| Crystal | Space group | Method | Result |
|---|---|---|---|
| TiZn2 | Fd-3m | r2SCAN | ε″ (interband, 3 eV) 11; ε″ (interband, 5 eV) 15 |
| hexagonal MgAg2Ga6 | P6/mmm, hexagonal | r2SCAN | ε″ (interband, 0.5 eV) 103; ε″ (interband, 0.75 eV) 54; ε″ (interband, 1 eV) 51; ε″ (interband, 1.25 eV) 59; ε″ (interband, 1.5 eV) 37; ε″ (interband, 2 eV) 15 |